crystal	case	method	remark	Zr 3d5/2 core ionization energy (relative to the vacuum level of the surface with no adsorbate, calibrated using one experimental peak) [eV]
hydroxylated m-ZrO$_{2}$(-111) at a bridging OH coverage of 4.5 nm⁻²	surface Zr atom (bonded to 7 O; 1.5 Å below the adsorbate-free surface's top heavy atom) beside reacted benzotriazole (split into C6H4N3 (on Zr) and H (on O)), θ = 0.75 nm⁻²	PBEsol ΔSCF on r2SCAN+rVV10 geometries	its lab check passed, but had no case like this; its calibration, in a metal, may not carry over; other products may be lower; less sure for a transition metal in a compound	185.56